Simulation summary

(101)-oriented ThCr2Si2-type LaCo2P2 surface, 3.5 Å thick film by DFT (PBEsol) → magnetic moment per atom 0.16 μ_B/atom
(001)-oriented β-FeB surface (space group Pnma, #62), 6.0 Å thick film by BLYP → magnetic moment per atom 0.92 μ_B/atom
(100)-oriented orthorhombic MnVO4 surface (space group Pmn21, #31), 8.6 Å thick film by DFT (PBE) → magnetic moment per atom 0.67 μ_B/atom
(110)-oriented cubic Ag2CoSn surface (space group F-43m, #216), 4.5 Å thick film by DFT (PBEsol) → magnetic moment per atom 0.26 μ_B/atom
(110)-oriented cubic FeAl surface (space group Pm-3m, #221), 4.1 Å thick film by DFT (PBE) → magnetic moment per atom 1.10 μ_B/atom
(11-20)-oriented trigonal CoPdNi surface (space group P3m1, #156), 6.5 Å thick film by vdW-DF2 → magnetic moment per atom 0.96 μ_B/atom
(100)-oriented monoclinic Fe3Ni2 surface (space group C2/m, #12), 17.0 Å thick film by AM05 → magnetic moment per atom 1.82 μ_B/atom
trigonal CrSeTe (space group P3m1, #156), nanosheet, 3L by vdW-DF-cx → magnetic moment per atom 0.79 μ_B/atom